First-principles data

substitutional Zr at the Ir site of the Σ5 (310)[001] symmetric tilt grain boundary in CsCl-type IrAl, replacing Ir at the most compressed boundary site, coverage of one solute atom per 0.85 nm²
functional: r2SCAN
remark: not checked against measurements
energy change on moving the solute from a substitutional site in bulk IrAl to the segregation site: -0.43 eV